At the MACE-MPA-0 (machine-learned potential) level, Y2ScAlO6 [P-6m2] (remark: without LO-TO splitting) shows a highest-frequency Γ mode without LO–TO splitting of 812 cm^-1. At the MACE-MPA-0+D3(BJ) (machine-learned potential) level, PbCdSSe [R3m] (remark: without LO-TO splitting) shows a highest-frequency Γ mode without LO–TO splitting of 206 cm^-1. At the DFT-PBEsol level, AgCu2Sn [Pmn21] (remark: without LO-TO splitting) shows a highest-frequency Γ mode without LO–TO splitting of 196 cm^-1. At the DFT-PBE level, Li5Al4 [P-3m1] (remark: without LO-TO splitting) shows a highest-frequency Γ mode without LO–TO splitting of 388 cm^-1.